DFT results

[DFT (PBE)] TiSn3O8 (space group C222), neutral F interstitial defect (F_i), relative to the pure elements, supercell of 36 atoms: formation energy E_f = 0.32 eV
[DFT (PBEsol)] KNa2N9 (space group C2/m): cell volume per atom = 16.1 A^3/atom
[DFT (PBEsol)] Ge3C(11-20) (space group P3m1), film thickness 3.6 Å: workfunction = 4.42 eV
[DFT (PBEsol)] Sr3CrN3 (space group P63/m), (0001) surface, 7.9 Å film (remark: doubtful): electronic density of states near the Fermi level (within about 0.2 eV) = 0.334 states/eV per atom